{"compound": "tetragonal Pd3Mo(100)", "space_group": "I4/mmm, no. 139", "system": "7.7-Å-thick slab", "method": "vdW-DF3-opt2", "work function [eV]": 5.22}
{"compound": "monoclinic ZrHfSeTe3", "space_group": "Cm, no. 8", "system": "sheet, 2L", "method": "rVV10", "work function [eV]": 4.95}
{"compound": "monoclinic Ag2Au5(110)", "space_group": "C2/c, no. 15", "system": "9.3-Å-thick slab", "method": "SG4", "work function [eV]": 4.90}
{"compound": "tetragonal Ni2Co(001)", "space_group": "I41/amd, no. 141", "system": "20.7-Å-thick slab", "method": "PBEsol", "work function [eV]": 4.92}
{"compound": "Mg3La4Co2", "space_group": "P2/m", "system": "(110) surface, 13.2 Å film", "method": "HSE03", "work function [eV]": 2.79}
{"compound": "tetragonal Cu2Au(110)", "space_group": "I4/mmm, no. 139", "system": "10.8-Å-thick slab", "method": "HSE06", "work function [eV]": 4.82}
{"compound": "Sn6Mg5Ca", "system": "(010) film, ~14 Å slab cut parallel to {110} of the tetragonal parent structure, with Zn occupying the outermost Mg sites", "method": "HSE06", "work function [eV]": 4.12}
{"compound": "orthorhombic Ni5Mg(010)", "space_group": "Cmmm, no. 65", "system": "10.7-Å-thick slab", "method": "WC", "work function [eV]": 4.54}